DFT results

We ran rev-vdW-DF2//r²SCAN+rVV10 on GaMe3 adsorbed on amorphous SiO2 with 2.1 OSiMe3 and 2.1 OH per nm² (coverage 0.69 per nm², intact) (remark: not checked against measurements; distant slab atoms move, so it may depend on the cell's size; one small patch, and a learned potential made the glass; the surface is metastable, as it has a lower form) and found that its energy of adsorption, negative when adsorption is favorable is -0.63 eV.

We ran RPBE-D3//r²SCAN+rVV10 on (2,4-dimethylpentadienyl)(ethylcyclopentadienyl)ruthenium adsorbed on hydroxylated monoclinic HfO2(-111), with 2.3 terminal OH and 2.3 bridging OH per nm² (coverage 0.76 per nm², intact) (remark: not checked against measurements) and found that its energy of adsorption, negative when adsorption is favorable is -1.05 eV.

When MeOH adsorbed on bare Si(100), with buckled dimers (p(2×2)) (coverage 0.85 per nm², intact) is calculated with RPA@PBEsol//r²SCAN+rVV10 (remark: the same calculation in CCSD(T)-corrected RPA+rSE missed its lab check), the energy of adsorption, negative when adsorption is favorable is -1.02 eV.

When SiF3CH3 adsorbed on Ru/Si-terminated CsCl-type RuSi(110) is calculated with optB88-vdW//rev-vdW-DF2 (remark: the same calculation in rev-vdW-DF2 missed its lab check), the Ead (negative = bound) is -0.37 eV and the ΔE_form (ref. CH4(g), SiH4(g), HF(g), H2(g)) is -4.39 eV.

When SiCl4 on clean α-Al2O3(0001) (coverage 0.73 per nm², intact) is calculated with RPA@PBEsol//r²SCAN+rVV10 (remark: not checked against measurements; at best metastable, as a reacted form is lower in r2SCAN+rVV10), the energy of adsorption, negative when adsorption is favorable is -0.49 eV.

We ran RPBE-D3//r²SCAN+rVV10 on trimethyl(pyrrolidino)silane adsorbed on amorphous Si3N4 with 4.3 NH2 and 4.3 NH per nm² (coverage 0.86 per nm², intact) (remark: not checked against measurements; one small patch, and a learned potential made the glass; the surface is metastable, as it has a lower form) and found that its energy of adsorption, negative when adsorption is favorable is -0.85 eV.

We ran r²SCAN+rVV10//rev-vdW-DF2 on cyclo[CH(SiH3)CHCHCHCH] adsorbed on the Si-terminated (112) surface of tetragonal MoSi2 (remark: the same calculation in rev-vdW-DF2 missed its lab check) and found that its Ead (negative = bound) is -1.80 eV and its formation energy taking SiH4(g), CH4(g) and H2(g) as reference states is 4.97 eV.

We ran optB88-vdW//rev-vdW-DF2 on adsorbed CH3CH2CH3 on Si-terminated C54-TiSi2(111) (remark: the same calculation in rev-vdW-DF2 missed its lab check) and found that its Ead (negative = bound) is -0.37 eV and its reaction energy of formation from gaseous CH4 and gaseous H2 is 0.97 eV.

We ran rev-vdW-DF2 on MoO2Cl2 on H-precovered Mo(110) (10.7 H/nm²) (1.12 nm² cell) (remark: this method missed its lab check on clean surfaces; the layer rearranges into a higher form than its reference, and a lower one may exist; it may split as it lands) and found that its Ead (negative = bound) is -3.94 eV and its weakening of adsorption relative to the clean surface (positive if weaker) is 1.05 eV.

We ran rev-vdW-DF2 on MeOH adsorbed on W(110), with half a layer of O in threefold hollows (2×1) (coverage 0.88 per nm², intact) (remark: not checked against measurements) and found that its energy of adsorption, negative when adsorption is favorable is -0.82 eV.

We ran rev-vdW-DF2//r²SCAN+rVV10 on SiMe3(NHSiMe3) adsorbed on bare monoclinic ZrO2(-111) (coverage 0.75 per nm², intact) (remark: not checked against measurements; at best metastable, as a reacted form is lower in r2SCAN+rVV10) and found that its energy of adsorption, negative when adsorption is favorable is -1.10 eV.

When hexafluoroacetylacetone (enol) adsorbed on 4H-SiC(0001), with one H on each top Si atom (coverage 1.02 per nm², intact) is calculated with HSE06-D3//r²SCAN+rVV10 (remark: not checked against measurements), the energy of adsorption, negative when adsorption is favorable is -0.46 eV.